Crystal	Case	Functional	Remark	Result
clean Si(100)-p(2×2) asymmetric-dimer surface after addition of 10.2 Cl/nm²	one impact of a neutral 15 eV Ar atom, normal incidence, aimed at a point 0.1 Å from the middle of the widest gap between the top atoms, trajectory passing 0.29 Å from Cl 1.1 Å below the top and 0.60 Å from Si 3.0 Å below the top, slab at 0 K, depth measured down from the host's highest atom, negative above it	r2SCAN molecular dynamics	one trajectory, not a mean	distance from the projectile to its nearest atom (at 1.3 fs) 3.68 Å; distance from the projectile to its nearest atom (at 8.9 fs) 3.03 Å; distance from the projectile to its nearest atom (at 16.7 fs) 2.40 Å; distance from the projectile to its nearest atom (at 25.2 fs) 1.86 Å; distance from the projectile to its nearest atom (at 29.7 fs) 1.79 Å; distance from the projectile to its nearest atom (at 53.5 fs) 3.14 Å
fluorinated (-111)-oriented surface of monoclinic-phase HfO$_2$ with fluorine at 18.3 atoms per square nanometre	one impact of a neutral 25 eV Kr atom, normal incidence, impact parameters 1.14 Å to F (1.0 Å above the surface) and 1.30 Å to Hf (0.5 Å below), slab at 0 K, depth measured from the topmost host atom, positive inward	r2SCAN molecular dynamics	one trajectory, not a mean	distance from the projectile to its nearest atom (at 55.2 fs) 2.05 Å; distance from the projectile to its nearest atom (at 74.2 fs) 2.42 Å; distance from the projectile to its nearest atom (at 134.2 fs) 2.64 Å; distance from the projectile to its nearest atom (at 181.8 fs) 2.85 Å; distance from the projectile to its nearest atom (at 205.8 fs) 2.80 Å; distance from the projectile to its nearest atom (at 253.8 fs) 3.68 Å
clean W(110) surface	one impact of a neutral 75 eV Ar atom, normally incident, aimed 0.87 Å from a top-layer W atom and 0.84 Å from one 2.1 Å deep, substrate temperature 0 K, depths relative to the highest substrate atom, negative above it	r2SCAN molecular dynamics	one trajectory, not a mean	distance from the projectile to its nearest atom (at 0.7 fs) 4.26 Å; distance from the projectile to its nearest atom (at 4.1 fs) 3.63 Å; distance from the projectile to its nearest atom (at 7.5 fs) 3.00 Å; distance from the projectile to its nearest atom (at 10.9 fs) 2.39 Å; distance from the projectile to its nearest atom (at 14.4 fs) 1.80 Å; distance from the projectile to its nearest atom (at 18.4 fs) 1.37 Å
reconstructed a-SiO$_2$ surface with F	one impact of a neutral 5 eV O atom, normally incident, aimed 0.56 Å from F at depth 1.4 Å and 0.92 Å from Si at depth 2.3 Å, substrate temperature 0 K, depths relative to the highest substrate atom, negative above it	r2SCAN molecular dynamics	one trajectory, not a mean; a learned potential made the glass	distance from the projectile to its nearest atom (at 72.8 fs) 1.24 Å; distance from the projectile to its nearest atom (at 88.6 fs) 1.76 Å; distance from the projectile to its nearest atom (at 114.9 fs) 1.56 Å; distance from the projectile to its nearest atom (at 139.1 fs) 1.57 Å; distance from the projectile to its nearest atom (at 220.1 fs) 1.33 Å; distance from the projectile to its nearest atom (at 261.8 fs) 1.30 Å